First-principles data

MoPd$_{5}$ in Cmmm was studied in PET-MAD-S 1.6 (machine-learned potential), where its lowest optical phonon at the zone centre (negative if imaginary) equals 114.1 cm⁻¹.